Simulation summary

## interstitial H near the interface of SiO₂ with the polar 4H-SiC faces, (0001) and (000-1), 2.0 Å into the amorphous SiO2 from interface 2, the C face, (000-1), of 4H-SiC against SiO2, bonded to 1 O at charge +1, bonded to 1 C at charge -1
HSE06 hybrid DFT results
remark: one site in one model; the H stays a proton, with its electrons on the stack's own atoms; this method missed its lab check
isotropic C-13 hyperfine coupling of the atom with the most spin at charge state 0: 105.4 MHz